DFT results

DFT-PBEsol gives a single W adatom on W(110) with 25% of the surface-layer atoms replaced by Pb (remark: not checked against measurements; the adatom is metastable, as it's lower once it enters or rearranges the surface; it may sink or react before it hops; the added element's arrangement is assumed) a minimum activation energy for surface diffusion by hopping of 2.206 eV and an activation energy for adatom exchange with a surface atom of 1.750 eV.
r²SCAN (VASP) gives bismuth replacing silicon at the intrinsic stacking fault on the (111) plane in Si in Fd-3m (defect charge 0, associated charge carrier included, high-doping limit) (remark: not checked against measurements) a segregation energy at the site closest to the fault plane (negative = bound) of -0.114 eV.
scalar-relativistic LDA predicts that an isolated pair of neutral P and Lu atoms (lowest electronic state found, relative to the separate atoms) (remark: not checked against measurements) has a V(r = 0.6 Å) of 811.7 eV, a V(r = 0.7 Å) of 474.7 eV, a V(r = 0.8 Å) of 292.9 eV, a V(r = 0.9 Å) of 184.6 eV, a V(r = 1 Å) of 116.3 eV and a V(r = 1.1 Å) of 72.93 eV.
hybrid DFT (HSE06) predicts that an oxygen vacancy close to the interface between amorphous Al<sub>2</sub>O<sub>3</sub> and (-201) β-Ga<sub>2</sub>O<sub>3</sub> (5.4 Å from interface 2 in a-Al<sub>2</sub>O<sub>3</sub>, coordinated by 3 Al) (remark: one site in one model; a metastable level; not converged with the cell's size; this method missed its lab check; includes rebonding) has a vertical level above valence band of β-Ga2O3 (charge 0 to +1) of 1.64 eV, a Franck-Condon shift in the final state of the 0 → +1 charge transition of 2.17 eV and a 1D configuration coordinate offset ΔQ, charge states +1/0 of 9.8 amu^½ Å.
rev-vdW-DF2 on r²SCAN+rVV10 geometries predicts that one Nb atom on a free-standing pristine WS<sub>2</sub> monolayer with the trigonal prismatic 1H structure (remark: not checked against measurements; a trap on the path costs more to leave; assumes that the spin changes freely) has a cross-layer diffusion barrier starting at the landing site of 2.78 eV.
one-shot HSE06 on r²SCAN+rVV10 orbitals and geometries gives a free-standing (001) film of 6 cation layers cut from polar orthorhombic (Pca21) HfO2 (polar axis c, 1×2 cell, with 2 × (OH⁻ added on the positive face and H⁺ added on the negative face), doped with 1 Mg for Hf and 1 O vacancy per 52 Å² cell, dopants in the outermost cation layer at the polarization's positive face) (remark: the same calculation in r2SCAN+rVV10 missed its lab check; the doped film is only metastable with the dopants in the middle) a segregation energy from the film's middle (negative if favorable) of -0.513 eV per Mg.
LAK on r²SCAN geometries predicts that an O atom (neighbours Ga at 1.79 Å (which has 4 O), Zn at 1.88 Å (4 O), Zn at 1.97 Å (4 O); 2.54 Å from the defect) at interstitial H (charge 0; as H on metal; nearest metals Zn at 1.8 Å, Ga at 2.4 Å, Ga at 2.6 Å, Ga at 3.1 Å and Ga at 3.3 Å) in a-InGaZnO (In:Ga:Zn = 1:3:2) (remark: a learned potential made the glass; this form is never the stable one in HSE06) has a ¹⁷O isotropic hyperfine coupling constant of -31.7 MHz, a smallest-magnitude ¹⁷O A-tensor principal component of -12.6 MHz, an intermediate-magnitude principal value of the ¹⁷O hyperfine tensor of -12.8 MHz and an oxygen-17 principal hyperfine parameter A of largest magnitude of -69.8 MHz.
DD-RSH-CAM gives interstitial Mo in wurtzite GaN in P63mc (remark: a lower state may be missing; this method missed its lab check on levels) a no-phonon line energy for hole trapping by the defect in charge state +2 of 2.00 eV, a d<sub>FC</sub> (hole capture, initial charge state +2) of 0.75 eV, a mean phonon energy of the q → q + 1 hole-capture transition with q = +2 of 63 meV, a Huang–Rhys factor S (lower bound, hole capture, q = +2) of 11.9, a classical barrier for nonradiative hole capture in charge state +2 of 0.52 eV and an emission peak energy for radiative hole capture in charge state +2 of 1.25 eV.